Calculated properties

* Ge2 In1 Lu1 O7 in C2/m, no. 12: MACE-MPA-0 (machine-learned potential) modulus of rigidity (Hill average) 46.02 GPa, E_Hill 122.9 GPa, polycrystalline Poisson's ratio ν (Hill average) 0.336, longitudinal wave speed cL in a polycrystal 5.528 km s⁻¹, transverse elastic wave velocity in the polycrystal 2.750 km s⁻¹, θD^el 385.2 K
* Ag1 Au1 in P21/m, no. 11: EAM (force field) modulus of rigidity (Hill average) 33.38 GPa, E_Hill 92.37 GPa, polycrystalline Poisson's ratio ν (Hill average) 0.384, longitudinal wave speed cL in a polycrystal 3.430 km s⁻¹, transverse elastic wave velocity in the polycrystal 1.491 km s⁻¹, θD^el 195.5 K
* Ga2 Mg2 O5 in P63/mmc, no. 194: MACE-MPA-0 (machine-learned potential) modulus of rigidity (Hill average) 43.21 GPa, E_Hill 118.2 GPa, c11 212.6 GPa, c12 157.3 GPa, c13 94.03 GPa, c33 233.3 GPa
* CaMnF6 in Fm-3m: SevenNet-0 (machine-learned potential) modulus of rigidity (Hill average) 19.74 GPa, E_Hill 53.12 GPa, c11 128.9 GPa, c12 21.37 GPa, c44 8.53 GPa, polycrystalline Poisson's ratio ν (Hill average) 0.345
* lanthanum aluminate in Imma, no. 74: PBEsol modulus of rigidity (Hill average) 86.19 GPa, E_Hill 225.4 GPa, polycrystalline Poisson's ratio ν (Hill average) 0.307, longitudinal wave speed cL in a polycrystal 6.862 km s⁻¹, transverse elastic wave velocity in the polycrystal 3.619 km s⁻¹
* Co2 Fe3 Mn3 Ni2 in P4mm, no. 99: SevenNet-l3i5 (machine-learned potential) modulus of rigidity (Hill average) 89.36 GPa, E_Hill 234.1 GPa, c11 386.7 GPa, c12 25.40 GPa, c13 184.6 GPa, c33 301.3 GPa
* Hf2 Pt1 W1 in P4/mmm, no. 123: PET-OMAD-S (machine-learned potential) modulus of rigidity (Hill average) 62.75 GPa, E_Hill 168.4 GPa, c11 239.4 GPa, c12 168.3 GPa, c13 131.1 GPa, c33 261.6 GPa
* fcc copper: GFN1-xTB (tight binding) modulus of rigidity (Hill average) 16.70 GPa, E_Hill 46.51 GPa, c11 85.61 GPa, c12 65.52 GPa, c44 23.47 GPa, polycrystalline Poisson's ratio ν (Hill average) 0.393 [experiment: shear modulus 48.3 GPa (293 K, isotropic aggregate), Young's modulus 120 GPa (fcc), C11 168 GPa (fcc, single crystal), C12 122.5 GPa (fcc, single crystal, listed beside 0 K calculations), C44 75.7 GPa (fcc), Poisson's ratio 0.343 (rolled)]
* Ga2 N1 P1 in Pmn21, no. 31: r2SCAN modulus of rigidity (Hill average) 72.33 GPa, E_Hill 180.9 GPa, polycrystalline Poisson's ratio ν (Hill average) 0.251, estimated Vickers hardness (empirical correlation) 10.92 GPa, longitudinal wave speed cL in a polycrystal 6.616 km s⁻¹, transverse elastic wave velocity in the polycrystal 3.816 km s⁻¹
* LaGaO3 in Imma: PET-OMat-S (machine-learned potential) modulus of rigidity (Hill average) 68.00 GPa, E_Hill 178.4 GPa, polycrystalline Poisson's ratio ν (Hill average) 0.312, longitudinal wave speed cL in a polycrystal 5.968 km s⁻¹, transverse elastic wave velocity in the polycrystal 3.121 km s⁻¹, θD^el 451.4 K
* Ge1 P1 Pd2 Sr1 in I4mm, no. 107: SevenNet-l3i5 (machine-learned potential) modulus of rigidity (Hill average) 29.29 GPa, E_Hill 78.56 GPa, c11 131.2 GPa, c12 41.88 GPa, c13 70.03 GPa, c33 116.0 GPa
* Ba1 In4 O8 Sr1 in P1, no. 1: MACE-MPA-0 (machine-learned potential) modulus of rigidity (Hill average) 28.42 GPa, E_Hill 75.77 GPa, polycrystalline Poisson's ratio ν (Hill average) 0.333, longitudinal wave speed cL in a polycrystal 4.429 km s⁻¹, transverse elastic wave velocity in the polycrystal 2.215 km s⁻¹, θD^el 289.8 K